DFT results

| Formula | Case | Method | Remark | Ga 1s BE shift (initial state only) vs. mean Ga BE of the defect-free film [eV] | Initial-state Ga 1s core-level binding energy shift relative to the same atom in the defect-free structure [eV] |
|---|---|---|---|---|---|
| amorphous InGaZnO4 (cooled at 270 K/ps) | Ga atom (bonded to 4 O; 3.41 Å from the defect) at an O vacancy (charge 0; the missing O was bonded to 1 In, 1 Ga and 2 Zn; nearest metals Ga at 1.7 Å, In at 1.8 Å, Zn at 2.5 Å, Zn at 2.6 Å and Ga at 3.4 Å) | DFT (r2SCAN) | not checked against measurements; a learned potential made the glass; with the core hole its sign may differ | 0.46 | -0.05 |